yttrium bismuth oxide (Y3BiO7) in Cmcm, (110) slab by r²SCAN (remark: may be polar) → surface energy σ 1.11 J m-2
intermetallic Li2CuSn in F-43m by r²SCAN → density 5.31 g cm⁻³, energy relative to competing phases -11 meV atom⁻¹, E_coh 2.90 eV atom⁻¹, N(E_F) 0.25 per eV per atom
vanadium carbide (V2C) in P-3m1 by Meep, on r2SCAN+D4 → wire grid polarizer contrast ratio at 248 nm 25.4 dB, wire-grid polarizer transmittance at 248 nm 48 %
Sn2OF5 in P-1, non-spin-polarized by r2SCAN+rVV10 → density 5.17 g cm⁻³, E_coh 4.31 eV atom⁻¹
Sn2O3 in R-3 by Boltzmann equation in r2SCAN+rVV10 (remark: relaxed again to a c axis 11% shorter than its try's) → relative coherence contribution to the lattice thermal conductivity at 300 K (BTE, r2SCAN) 1.00 %, r2SCAN Boltzmann-equation mean phonon linewidth relative to frequency at 300 K 1.10 %
intermetallic CaCo2Ga3 in Cmcm by r²SCAN → ΔH_f -0.34 eV atom⁻¹
mercury zinc selenide (HgZnSe2) in P-4m2 by r2SCAN+rVV10 → volume per atom 25.5 Å³/atom
Ba3SnN in P63/mmc by HSE → theoretical energy gap 0.00 eV